{"compound": "2H-GaAs", "system": "(11-20)-oriented surface, 4.0-Å-thick slab", "lab value": "GaAs (zinc-blende, F-43m): surface energy = 0.86 J/m² ((110) face)", "method": "DFT (PBEsol)", "specific surface energy [J/m²]": 0.53}
{"compound": "IrCuAl3", "space_group": "P3m1", "system": "(11-20) surface, 4.2 Å film", "method": "DFT (PBE)", "specific surface energy [J/m²]": 1.49}
{"compound": "Cu3InO2", "space_group": "R-3m", "system": "(0001)-oriented surface, 9.7-Å-thick slab", "method": "DFT (r2SCAN)", "specific surface energy [J/m²]": 0.18}
{"compound": "PdK2C2", "space_group": "P-3m1", "system": "(11-20)-oriented surface, 10.4-Å-thick slab", "method": "WC", "remark": "doubtful: it includes the strain energy of another functional's geometry", "specific surface energy [J/m²]": 0.33}
{"compound": "TiGaSb", "space_group": "Fdd2", "system": "(100) surface, 6.6 Å film", "method": "rev-vdW-DF2", "remark": "doubtful: it includes the strain energy of another functional's geometry", "specific surface energy [J/m²]": 1.36}
{"compound": "BAl2As2Sb", "space_group": "Imm2", "system": "(100)-oriented surface, 7.8-Å-thick slab", "method": "MACE-MPA-0 (machine-learned potential)", "specific surface energy [J/m²]": 0.54}
{"compound": "Mo3WN2", "space_group": "Imm2", "system": "(100)-oriented surface, 4.2-Å-thick slab", "method": "RPBE", "remark": "doubtful: it includes the strain energy of another functional's geometry", "specific surface energy [J/m²]": 1.82}
{"compound": "NiAl2", "space_group": "P-3m1", "system": "(11-20)-oriented surface, 7.0-Å-thick slab", "method": "EAM (force field)", "specific surface energy [J/m²]": 1.43}
{"compound": "FeO", "space_group": "P42/mmc", "system": "(101)-oriented surface, 4.8-Å-thick slab", "method": "DFT (PBEsol)", "remark": "not the ground state", "specific surface energy [J/m²]": 0.42}
{"compound": "Sn2CuAu", "space_group": "P-3m1", "system": "(11-20)-oriented surface, 4.3-Å-thick slab", "method": "DFT (PBE)", "specific surface energy [J/m²]": 0.62}
{"compound": "GaAl3PAs3", "space_group": "Cm", "system": "(010) surface, 8.0 Å film", "method": "DFT (r2SCAN)", "remark": "doubtful: it includes the strain energy of another functional's geometry", "specific surface energy [J/m²]": 0.85}
{"compound": "AgNi", "space_group": "P-6m2", "system": "(11-20)-oriented surface, 5.5-Å-thick slab", "method": "PET-OMat-S (machine-learned potential)", "specific surface energy [J/m²]": 1.17}
{"compound": "ZnMgSe2", "space_group": "P3m1", "system": "(11-20)-oriented surface, 4.1-Å-thick slab", "method": "DFT (PBE)", "specific surface energy [J/m²]": 0.29}
{"compound": "CuNiCo", "space_group": "P3m1", "system": "(11-20)-oriented surface, 5.0-Å-thick slab", "method": "PET-OMat-S (machine-learned potential)", "specific surface energy [J/m²]": 2.17}
{"compound": "HfVSi", "space_group": "P4/nmm", "system": "(100) surface, 7.2 Å film", "method": "DFT (PBEsol)", "specific surface energy [J/m²]": 2.82}
{"compound": "galena (PbS)", "space_group": "Fm-3m", "system": "(110) surface, 4.2 Å film", "method": "DFT (r2SCAN)", "remark": "doubtful: it includes the strain energy of another functional's geometry", "specific surface energy [J/m²]": 0.22}
{"compound": "Ti2GeSi3", "space_group": "P2/c", "system": "(001)-oriented surface, 8.6-Å-thick slab", "method": "DFT (PBE)", "remark": "doubtful: it includes the strain energy of another functional's geometry", "specific surface energy [J/m²]": 1.72}
{"compound": "GaCu2ScO4", "space_group": "P-3m1", "system": "(11-20)-oriented surface, 7.7-Å-thick slab", "method": "DFT (r2SCAN)", "specific surface energy [J/m²]": 1.10}
{"compound": "PtTe", "space_group": "P63/mmc", "system": "(10-10) surface, 14.6 Å film", "method": "DFT (PBEsol)", "specific surface energy [J/m²]": 0.52}
{"compound": "In2NP", "space_group": "P3m1", "system": "(11-20)-oriented surface, 7.6-Å-thick slab", "method": "PBE+D3(BJ)", "remark": "doubtful: it includes the strain energy of another functional's geometry", "specific surface energy [J/m²]": 0.64}
{"compound": "MoWGeSi3", "space_group": "P4mm", "system": "(110)-oriented surface, 9.1-Å-thick slab", "method": "PW91", "remark": "doubtful: it includes the strain energy of another functional's geometry", "specific surface energy [J/m²]": 1.97}
{"compound": "NbTaC2", "space_group": "R-3m", "system": "(11-20)-oriented surface, 7.8-Å-thick slab", "method": "SevenNet-l3i5 (machine-learned potential)", "specific surface energy [J/m²]": 2.52}
{"compound": "Ga5PAs4", "space_group": "R3m", "system": "(11-20) surface, 8.1 Å film", "method": "PET-OMat-S (machine-learned potential)", "specific surface energy [J/m²]": 0.56}
{"compound": "inverse Heusler Mn2CoAl", "space_group": "F-43m", "system": "(110) surface, 6.0 Å film", "method": "SCAN", "remark": "doubtful: it includes the strain energy of another functional's geometry", "specific surface energy [J/m²]": 1.94}
{"compound": "Ti2CN", "space_group": "R-3m", "system": "(11-20)-oriented surface, 6.1-Å-thick slab", "method": "MACE-MPA-0 (machine-learned potential)", "specific surface energy [J/m²]": 3.16}
{"compound": "L10 PdNi", "space_group": "P4/mmm", "system": "(110) surface, 5.6 Å film", "method": "MEAM (force field)", "specific surface energy [J/m²]": 1.72}
{"compound": "Ti", "space_group": "Fm-3m", "system": "(110)-oriented surface, 5.7-Å-thick slab", "lab value": "Ti (phase not stated): mean surface energy = 1.7 J/m² (high temperature, printed temperature unit doubtful)", "method": "MEAM (force field)", "specific surface energy [J/m²]": 2.25}
{"compound": "Nb", "system": "(110)-oriented surface, 11.5-Å-thick slab", "lab value": "Nb (Im-3m): mean surface energy = 2.1 J/m² (high temperature, near melting point)", "method": "DFT-LDA", "specific surface energy [J/m²]": 2.44}
{"compound": "Bi4GaIn3", "space_group": "I-42m", "system": "(001)-oriented surface, 14.7-Å-thick slab", "method": "r²SCAN+D3(BJ)", "remark": "doubtful: it includes the strain energy of another functional's geometry", "specific surface energy [J/m²]": 0.28}
{"compound": "ScGaAl2N4", "space_group": "P4mm", "system": "(110) surface, 6.4 Å film", "method": "DFT (PBE)", "specific surface energy [J/m²]": 0.92}
{"compound": "Cs2Te", "space_group": "Pnma", "system": "(001)-oriented surface, 22.8-Å-thick slab", "method": "DFT (PBEsol)", "specific surface energy [J/m²]": 0.18}
{"compound": "cubic BSb", "system": "(110)-oriented surface, 3.7-Å-thick slab", "method": "RPBE", "remark": "doubtful: it includes the strain energy of another functional's geometry", "specific surface energy [J/m²]": 0.76}